{"compound": "Ba3Ge4O14Sc2", "space_group": "C2, no. 5", "method": "r2SCAN", "highest polar LO phonon frequency [1/cm]": 849}
{"compound": "FMoO4Tm", "space_group": "P21/c, no. 14", "method": "r2SCAN", "Fröhlich polaron constant α of conduction electrons": 6.38, "valence-band Fröhlich constant": 5.30, "h⁺ polaron binding energy [meV]": 314, "average energy of the polar longitudinal-optic modes [meV]": 54}